DFT results

1. CaCuF5 in C2/c: r2SCAN meta-GGA conduction-band effective mass 4.80 m₀
2. hexagonal TmCuSi in P6_3/mmc, hexagonal: r2SCAN meta-GGA unscreened Drude plasma energy 3.09 eV, lowest principal unscreened plasma frequency 2.35 eV, lowest plasmon energy ħω_pl 15.86 eV, localised surface plasmon Q factor (−ε1/ε2) for 633 nm light 0.52, solar absorptance at zero transmittance 44 %, luminous transmittance T_lum for a 10 nm thin film 38 %
3. tetragonal K2(N3)Br in P4/mbm, tetragonal: r2SCAN meta-GGA volume per atom 21 Å3/atom
4. La3Mg7Ga4 in C2/m: r2SCAN meta-GGA orbital-resolved DOS at EF for La 5d (eV⁻¹ per La atom) 0.85, orbital-resolved DOS at EF for La 4f (eV⁻¹ per La atom) 0.075, orbital-resolved DOS at EF for Ga 4s (eV⁻¹ per Ga atom) 0.024, orbital-resolved DOS at EF for Ga 4p (eV⁻¹ per Ga atom) 0.42
5. rhombohedral ScGaCr2O6 in R3, rhombohedral: r²SCAN+U dNN(Ga–O) 1.94 Å, dNN(Cr–O) 1.97 Å, dNN(Sc–O) 2.03 Å
6. Ti2AsN in R3m: r2SCAN meta-GGA size of the N NMR quadrupolar coupling CQ 0.258 MHz, max. NQR freq. (N) 0.193 MHz
7. Er4RhIn in F-43m: r2SCAN meta-GGA interband ε2 at 0.5 eV 89, interband ε2 at 0.75 eV 45, interband ε2 at 1 eV 37, interband ε2 at 1.25 eV 33, interband ε2 at 1.5 eV 26, interband ε2 at 2 eV 14
8. monoclinic Ce2Pt4Si2P in Cm, monoclinic: r2SCAN meta-GGA ρλ product along the least favorable axis 146 ×10⁻¹⁶ Ω m², transport spin polarization Pt 7 %
9. monoclinic In2Sn3S7 in P2_1/m, monoclinic: r2SCAN meta-GGA bulk modulus B0 39 GPa
10. BaIn3Bi3 in R-3: r²SCAN+rVV10 volume per atom 36 Å3/atom
11. cubic Sc2O3: r2SCAN meta-GGA principal EFG component Vzz at the O site 1.48 ×10²¹ V/m², ηQ(O) 0.69, size of the O NMR quadrupolar coupling CQ 0.913 MHz, max. NQR freq. (O) 0.255 MHz
12. rhombohedral NiAuS2 in R-3m, rhombohedral: r2SCAN meta-GGA average net Bader charge per Ni atom 0.79 e, average net Bader charge per Au atom 0.16 e, average net Bader charge per S atom -0.48 e
13. monoclinic K2PuSbS4 in P2/m, monoclinic: r²SCAN+rVV10 electron m* (∥ b) 3.2 m₀
14. Ca2ScNi9 in R-3m: r2SCAN meta-GGA net magnetization 0.2 μB/atom
15. rhombohedral Zn2CoWO6 in R3, rhombohedral: r²SCAN+U ΔEf -1.8 eV atom⁻¹
16. tetragonal ordered La2Mg0.5Zn0.5 in P4/mmm, tetragonal: r2SCAN meta-GGA unscreened Drude plasma energy 3.26 eV, lowest principal unscreened plasma frequency 2.79 eV, lowest plasmon energy ħω_pl 10.63 eV, localised surface plasmon Q factor (−ε1/ε2) for 633 nm light 0.34, solar absorptance at zero transmittance 35 %, luminous transmittance T_lum for a 10 nm thin film 22 %
17. triclinic Ag7NbS6 in P1, triclinic: r2SCAN meta-GGA number of electrons in occupied 4d states per Ag atom 9.8, barycentre of the filled part of the Ag 4d band referenced to the valence band edge Ev -3.50 eV, number of electrons in occupied 4d states per Nb atom 3.9, number of electrons in occupied 3p states per S atom 4.7, barycentre of the filled part of the S 3p band referenced to the valence band edge Ev -2.88 eV
18. La2Pd2Bi in P4/mbm: r²SCAN+rVV10 unscreened Drude plasma energy 3.30 eV, lowest principal unscreened plasma frequency 3.00 eV, lowest plasmon energy ħω_pl 10.89 eV, solar absorptance at zero transmittance 48 %, luminous transmittance T_lum for a 10 nm thin film 31 %, spectral width of the hyperbolic regime 0.00 eV
19. triclinic Li4B9S9 in P-1, triclinic: r2SCAN meta-GGA energy separation ΔE to the next valence band 0.16 eV
20. cubic Zr2Rh6B in Fm-3m, cubic: r2SCAN meta-GGA interband ε2 at 3 eV 28, interband ε2 at 5 eV 10
21. Sc6AgAu5 in Cmmm: r2SCAN meta-GGA orbital-resolved DOS at EF for Sc 3d (eV⁻¹ per Sc atom) 0.79, orbital-resolved DOS at EF for Ag 4d (eV⁻¹ per Ag atom) 0.075, orbital-resolved DOS at EF for Au 5d (eV⁻¹ per Au atom) 0.086
22. tetragonal KCu2Se2 in I4/mmm, tetragonal: r2SCAN meta-GGA spectral width of the hyperbolic regime 0.42 eV, mean imaginary dielectric constant ε₂ due to interband transitions at wavelengths of 800 to 2500 nm 3.6
23. monoclinic TbBiCl6 in C2, monoclinic: r²SCAN+rVV10 electron m* (∥ b) 5.4 m₀, electron mass in a direction 9° away from the perpendicular to the b–c plane 6.1 m₀, electron effective mass at 9° from the c axis 11 m₀
24. CsZnScTe3 in Cmcm: r²SCAN+rVV10 size of the Zn NMR quadrupolar coupling CQ 6.01 MHz, max. NQR freq. (Zn) 1.66 MHz, principal EFG component Vzz at the Sc site 1.85 ×10²¹ V/m², ηQ(Sc) 0.26, size of the Sc NMR quadrupolar coupling CQ 9.85 MHz, max. NQR freq. (Sc) 2.10 MHz